DFT results

Formula  Space group  System  Method  Remark  Result
Al₂As₃In₂N  Pmm2, No. 25  -1% uniaxial deformation along [001]  GFN1-xTB (tight binding)  doubtful: it relaxed to a cell whose proportions differ from the given one's by over 8%  energy relative to the unstrained cell 0.094 meV/atom; uniaxial stress, positive in tension -0.076 GPa
Al₂Ge₄La₂Sr  P1̄, No. 2  C2/m ordering  r2SCAN  -  density of states within about 0.4 eV of the Fermi level 0.397 states/eV per atom; energy relative to the Cm order -16.48 meV/atom
CoMo2Si2  C2/m  on the lattice of CoTi2Si2  TM  -  density of states within about 0.2 eV of the Fermi level 0.868 states/eV per atom
Zn4Pd6SnPb  C2/m  -  r2SCAN  -  density 10.81 g/cm³; mean distance to the nearest neighbour 2.619 Å; lattice constant a 13.51 Å; lattice constant b 4.403 Å; lattice constant c 7.660 Å; β of the conventional cell 124.3 °
VZnGa  P63/mmc  -  PBEsol  -  net moment 0.34 μB/atom
Ag₂CoCuIn₂  P3m1, No. 156  -  r2SCAN  -  volume 16.9 Å³/atom
Ti6CoZn  I4/mmm  -  PET-OMat-S (machine-learned potential)  -  energy of formation -0.12 eV/atom
Sn2BiSbTe5  P1  -  HSEsol  -  computed band gap 0.00 eV